First-principles data

Formula  Space group  System  Theory  Total energy per atom referenced to zero strain [meV per atom]  Uniaxial stress (tension positive) [GPa]
TiSe (titanium monoselenide)  Pnma  uniaxial strain ∥ [001]: -0.8%  PET-OMat-S (machine-learned potential)  0.450  -0.970